DFT results

Formula	Symmetry	Case	Method	Remark	Result
Hf₄In₅Pt₂	P2/m	-	PET-OMAD-S (machine-learned potential)	-	average volume per atom 20.5 Å^3/atom
O₄Pb₃	P4₂/mbc	-	DFT-PBEsol	-	m_h* (harmonic average over directions) 1.067 mₑ
Cd₂LaNSi	Cmcm	-	DFT-HSE06	-	calculated energy band gap 0.00 eV
LaRu2FeO6	R3	-	DFT-r2SCAN	-	average volume per atom 11.6 Å^3/atom
Cu4MnTe4	I-42m	-	PBEsol+SOC	-	magnetic moment per atom 0.38 μB/atom
Ag₆O₈SSn	I4₁/amd	-1% biaxial strain in the (110) plane	DFT-r2SCAN	-	out-of-plane strain ε_⊥ for the (110) orientation 1.327 %
BaBi2O4	R-3m	-	r2SCAN+D4	-	calculated E_g (direct) 2.851 eV
C₆Hf₄Nb₃	R3̄m	-	DFT-PBEsol	-	average volume per atom 13.4 Å^3/atom
Al₂BaIn₆	P4/mmm	-	PET-OMAD-S (machine-learned potential)	-	formation energy -0.10 eV atom⁻¹
SSe₃Sr₆Te₂	C2/m	-	DFT-HSE06	-	mean bond length between the Sr site and its 6 nearest neighbours 3.194 Å
As₂Ba₃Sb	P6̄2m	-	B3PW91	-	calculated energy band gap 1.20 eV
HgSTeZn	R3m	-	DFT-PBEsol	without LO-TO splitting	highest-frequency Γ mode without LO–TO splitting 291 cm-1
Ge₂TaTi₆	P6̄2m	-	DFT-PBEsol	-	average volume per atom 16.5 Å^3/atom
Sc2VNiO6	P21/c	-	MACE-MPA-0 (machine-learned potential)	-	minimum optical phonon frequency ω_min at the Γ point (imaginary modes negative) 101.7 cm-1
GeGaBiSe	P3m1	-	revPBE0	-	calculated E_g (direct) 1.146 eV
Au₃CoIn₂Sn₃	P3m1	-	DFT-PBEsol	not the ground state	average volume per atom 22.3 Å^3/atom
CoHfPd	I4mm	-	PET-OMat-S (machine-learned potential)	without LO-TO splitting	highest-frequency Γ mode without LO–TO splitting 187 cm-1
C10H12N2	P21/c	at 2 GPa	r2SCAN+rVV10	-	m_e* 1.16 mₑ
Al₂Ca₂S₅	P3̄m1	-	rev-vdW-DF2	-	calculated energy band gap 1.56 eV
CuMoO4	C2/c	-	DFT-r2SCAN	-	magnetic moment per atom 0.17 μB/atom
F₁₀Rb₄TiV	C2/m	-	N12	-	highest spin moment of any atom 2.075 μB
Mn₃Se₄	P6₃/m	-	PBEsol+DMFT	-	largest persistent d-electron local moment in the paramagnet 3.189 μB; largest equal-time local magnetic moment of any d shell 3.449 μB
Lu₂Pd₃Si₄Zn	P4̄m2	-	DFT-HSE06	-	formation energy -0.84 eV atom⁻¹
IrLiO₆Sn₂	R3	on the lattice of LiIrPb2O6	DFT-PBEsol	-	C33 86.08 GPa; C44 54.44 GPa; ν (Hill average) 0.170; v_L (polycrystal) 4.409 km s⁻¹; polycrystalline transverse sound velocity 2.781 km s⁻¹; Debye temperature (elastic) 392.6 K